DFT results

HfC (space group Fm-3m), in tension along [100], other stresses relaxed by RPBE (remark: not checked against measurements; in r2SCAN an instability sets in before the peak) => engineering strain corresponding to the ideal tensile strength 20 %
cubic vanadium (V) (space group Im-3m, no. 229), tensile axis ∥ [111], all other σij = 0 by RPBE (remark: not checked against measurements; in r2SCAN an instability sets in before the peak) => engineering strain corresponding to the ideal tensile strength 37.5 %
tetragonal tin monoxide (SnO) (space group P4/nmm, no. 129), litharge structure, in tension along [001], other stresses relaxed by r2SCAN+rVV10 (remark: not checked against measurements) => engineering strain corresponding to the ideal tensile strength 13.8 %
orthorhombic palladium monosilicide (PdSi) (space group Pnma, no. 62), MnP-type phase, cell edges b < a < c, stretched along [100] with zero transverse and shear stresses by RPBE (remark: not checked against measurements; in r2SCAN an instability sets in before the peak) => engineering strain corresponding to the ideal tensile strength 20 %
orthorhombic phosphorus (P) (space group Cmce, no. 64), A17 structure with a shortest and b longest, pulled along [001], remaining stresses zero by r2SCAN+rVV10 (remark: not checked against measurements) => engineering strain corresponding to the ideal tensile strength 27.5 %
Mo5Si3 (space group I4/mcm), W5Si3-type structure, in tension along [100], other stresses relaxed by RPBE (remark: not checked against measurements) => engineering strain corresponding to the ideal tensile strength 17.5 %
orthorhombic Rh2Si (space group Pnma, no. 62), Co2Si-type phase, cell edges b < a < c, stretched along [100] with zero transverse and shear stresses by DFT (PBEsol) (remark: not checked against measurements) => engineering strain corresponding to the ideal tensile strength 22.5 %
VN (space group Fm-3m), in tension along [100], other stresses relaxed by RPBE (remark: not checked against measurements; in r2SCAN the structure is unstable, or nearly so, even before it's strained; earlier instabilities weren't tested) => engineering strain corresponding to the ideal tensile strength 15 %
cubic tungsten (W) (space group Pm-3n, no. 223), A15 crystal, stretched in the [100] direction, cell otherwise free to relax by r2SCAN meta-GGA (remark: not checked against measurements; in r2SCAN an instability sets in before the peak) => engineering strain corresponding to the ideal tensile strength 32.5 %